formula & space group & method & average spin moment per Fe atom including induced moments [μB] \\
\hline
ScFe₂Si₂ & I4/mmm & r²SCAN & 2.44 \\